1. Hf6CN (P-31c, No. 163), Ti at the Hf position (Ti_Hf), sublattice concentration 1/24: r²SCAN lattice parameter a 5.595 Å, unit-cell parameter c 10.41 Å, avg. dopant–NN distance (2 neighbors) 2.143 Å, ΔV/V (per-atom volumes) -0.815 %
2. hexagonal delafossite YCuO2, Cd at the Cu position (Cd_Cu), sublattice concentration 1/8: HSE (remark: doubtful: it includes the strain energy of another functional's geometry) substitutional energy 1.8 eV